Calculated properties

| formula | symmetry | method | result |
|---|---|---|---|
| tetragonal MgPt4Ge2 | P4_2/mnm, tetragonal | DFT-r2SCAN | worst-axis resistivity scaling figure of merit ρ_0 × λ 14.0 ×10⁻¹⁶ Ω m² |
| rhombohedral La4Mg3Sn | R-3m, rhombohedral | DFT-r2SCAN | worst-axis resistivity scaling figure of merit ρ_0 × λ 33.5 ×10⁻¹⁶ Ω m² |
| tetragonal Sr2Ag4ZnIn3 | P-4m2, tetragonal | DFT-r2SCAN | worst-axis resistivity scaling figure of merit ρ_0 × λ 21.2 ×10⁻¹⁶ Ω m² |
| monoclinic Nb4V2In3C3 | C2/c, monoclinic | DFT-r2SCAN | worst-axis resistivity scaling figure of merit ρ_0 × λ 26.6 ×10⁻¹⁶ Ω m² |
| Ca3CuGa3Sn2 | P-62m | DFT-r2SCAN | worst-axis resistivity scaling figure of merit ρ_0 × λ 35.3 ×10⁻¹⁶ Ω m² |
| tetragonal ErCoIn5 | P4/mmm, tetragonal | DFT-r2SCAN | worst-axis resistivity scaling figure of merit ρ_0 × λ 27.7 ×10⁻¹⁶ Ω m² |
| monoclinic Ni2Ru4Pt3 | C2/m, monoclinic | DFT-r2SCAN | worst-axis resistivity scaling figure of merit ρ_0 × λ 16.8 ×10⁻¹⁶ Ω m² |
| tetragonal Zr2Rh | I4/mcm, tetragonal | DFT-r2SCAN | worst-axis resistivity scaling figure of merit ρ_0 × λ 12.4 ×10⁻¹⁶ Ω m² |
| hexagonal YAuGe | P-62m, hexagonal | DFT-r2SCAN | worst-axis resistivity scaling figure of merit ρ_0 × λ 209 ×10⁻¹⁶ Ω m² |
| RbCuMnS3 | P21/m | DFT-r2SCAN | worst-axis resistivity scaling figure of merit ρ_0 × λ 471 ×10⁻¹⁶ Ω m²; transport spin polarisation 81 % |
| orthorhombic SrCaPtAg | Amm2, orthorhombic | DFT-r2SCAN | worst-axis resistivity scaling figure of merit ρ_0 × λ 32.4 ×10⁻¹⁶ Ω m² |
| orthorhombic Ca6AgZn5 | Cmmm, orthorhombic | DFT-r2SCAN | worst-axis resistivity scaling figure of merit ρ_0 × λ 14.9 ×10⁻¹⁶ Ω m² |
| hexagonal CaAg4Al6 | P-6m2, hexagonal | DFT-r2SCAN | worst-axis resistivity scaling figure of merit ρ_0 × λ 21.9 ×10⁻¹⁶ Ω m² |
| orthorhombic LaAgZn | Pnma, orthorhombic | DFT-r2SCAN | worst-axis resistivity scaling figure of merit ρ_0 × λ 26.3 ×10⁻¹⁶ Ω m² |
| 2H-Au | - | DFT-r2SCAN | worst-axis resistivity scaling figure of merit ρ_0 × λ 8.98 ×10⁻¹⁶ Ω m² |
| tetragonal Ru2TaSn | I4/mmm, tetragonal | DFT-r2SCAN | worst-axis resistivity scaling figure of merit ρ_0 × λ 97.0 ×10⁻¹⁶ Ω m² |